DFT results

MgH6Cu3O6Cl2 in No. 164, F_O, 1 in 18 by HSE06 -> cell length a 6.306 Å, cell parameter along the c axis 5.826 Å, average distance from the dopant site to its nearest neighbor 0.979 Å, relative change in volume per atom 0.681 %